Simulation summary

Compound; System; Method; Remark; Log10 of the binding constant at 25 °C
the aqueous equilibrium [Ti(H2O)6]³⁺ + C5H7O2⁻ ⇌ [Ti(C5H7O2)(H2O)4]²⁺ + 2 H2O; ligand, in any protonation state: acetylacetonate; LC-ωPBE-D3(BJ)/SMD//B3LYP-D4 with no outer waters; "the same calculation in ωB97M-V/SMD missed its lab check; the method's mean absolute error on like measurements is 10.4 log units"; 25.8
reaction of [Mn(C2H7NO)(H2O)4]²⁺ with C2H7NO in water to give [Mn(C2H7NO)2(H2O)2]²⁺ and 2 H2O; ligand, in any protonation state: ethanolamine; r2SCAN-D4/SMD//B3LYP-D4 with no outer waters; "the same calculation in ωB97M-V/SMD missed its lab check; the method's mean absolute error on like measurements is 10.1 log units"; 3.9